crystal & space group & functional & mean distance from Sr to its 12 nearest neighbours [Å] \\
\hline
orthorhombic Ba2Bi3LiO12Sr2 & Fmmm, no. 69 & HSE & 2.955 \\
orthorhombic Bi8EuMg4Sr3 & Amm2, no. 38 & GGA-PBEsol & 3.628 \\